Computed values

| formula | space group | case | method | remark | result |
|---|---|---|---|---|---|
| amorphous indium gallium zinc oxide with an atomic ratio of In:Ga:Zn = 1:2:1 | - | O atom (bonded to 2 Ga and 2 Zn at 1.82 to 2.32 Å), pristine structure from quench run 2 | HSE06 on r2SCAN geometries | such values missed their lab check; a learned potential made the glass; the sign means little, as η is near 1 | electric quadrupole coupling constant C_Q of the O-17 nucleus -3.68 MHz |
| elemental silicon | - | C_i-B_Si complex, +1 charge state, C_3v configuration | PBEsol at r2SCAN's lattice | the structure may be metastable in r2SCAN | length of the B–C bond at the defect center in a supercell of 64 lattice sites with single-k-point sampling 1.434 Å |
| Nb_Ti in free-standing monolayer TiS3 | - | - | r2SCAN+rVV10 | not checked against measurements | formation energy when neutral (from bcc Nb and hcp Ti) 0.73 eV |
| Ag | Fm-3m | free-standing 1.51 nm diameter [110] nanowire, 30 atoms per repeat, 300 K, current along the wire | DFT (r2SCAN) | not checked against measurements | ballistic conductance 22.4 G₀; specific ballistic conductance G_b/A 0.970 ×10¹⁵ S/m²; (G_bal/A)/(G_bal/A)_bulk 1.07; bulk-normalized conductivity (CRTA, same τ as bulk) 0.952 |
| gaseous AuBr | - | name: gold monobromide | ωB97X-D3(BJ) | - | vibrational zero-point energy 0.016 eV; harmonic frequency 262 cm-1 |
| gas-phase ligand exchange via proton transfer WF6 + (CH3)2NNH2 → W(CH3N(CH3)NH)F5 + HF | - | - | PBE0-D3(BJ)//ωB97X-D3(BJ) | the same calculation in ωB97M-V missed its lab check on activation energies | ΔH‡ (298 K, singlet path, vs. separated reactants) 59.5 kJ mol⁻¹ |
| initially clean Au(100) after adsorption of 3.0 Br atoms per nm² | - | reaction HBr(g) → Br(surface) + 1/2 H2(g), cell area 1.34 nm² | r2SCAN+rVV10 | this method missed its lab check | avg. reaction energy, zero to current coverage -1.05 eV |
| [HfCl3(OH)3]2− in water | - | octahedral structure, 2S + 1 = 1 | B3LYP-D4/C-PCM with no outer waters | - | bond length r(O-H) at the H bearing the most positive charge 0.967 Å; ZPE correction 103.1 kJ mol⁻¹; Hf coordination number 6 |
| low-density a-InGaZnO4 model with ρ = 4.75 g·cm⁻³ | - | Ga atom (neighbours O at 1.82, 1.84 and 1.84 Å; H at 1.62 Å; nearest metal Zn at 2.71 Å; 1.62 Å from the defect) at an O vacancy holding one H (charge 0; as H on metal; the missing O was bonded to 1 In, 1 Ga and 1 Zn; nearest metals In at 1.8 Å, Zn at 2.0 Å, Ga at 2.3 Å, In at 3.7 Å and Zn at 4.1 Å) | LAK on r2SCAN geometries | a learned potential made the glass; this form is never the stable one in HSE06 | l = 0 component of the spin population in the atom's PAW augmentation sphere 0.033 electrons; atomic p spin population (PAW sphere) 0.051 electrons; d-orbital spin population in the atom's PAW sphere 0.006 electrons |
| amorphous indium gallium zinc oxide with an atomic ratio of In:Ga:Zn = 2:3:1 | - | Zn atom (bonded to 5 O at 1.97 to 2.31 Å), pristine structure from quench run 1 | r2SCAN with semicore states | such values missed their lab check; a learned potential made the glass | C_Q(⁶⁷Zn) -18.9 MHz |
| polar orthorhombic (Pca21) HfO2 with Y on 6.25% of the cation sites and Nb on 6.25% of the cation sites | - | stress-free, one quasi-random Hf28Y2Nb2O64 cell, single domain, axis 1 the long one and 3 along the polarization as counted from fluorite | r2SCAN+rVV10 | not checked against measurements | piezoelectric modulus e33 -1.45 C m⁻²; piezoelectric modulus e31 -1.72 C m⁻²; piezoelectric modulus e32 -1.52 C m⁻²; piezoelectric modulus e15 -0.24 C m⁻²; piezoelectric modulus e24 0.69 C m⁻² |
| orthorhombic tritantalum pentanitride | - | B_N defect, 4c site, 4 Ta neighbors at an average distance of 2.14 Å, Δμ_B = -1.73 eV and Δμ_N = -1.02 eV relative to the pure elements | r2SCAN with HSE06 band edges | a lower state may be missing; an unsure finite-size correction; not checked against measurements | formation energy in the +6 charge state with the Fermi level at the valence band maximum -5.96 eV; defect formation energy with E_F halfway between the VBM and CBM 0.85 eV |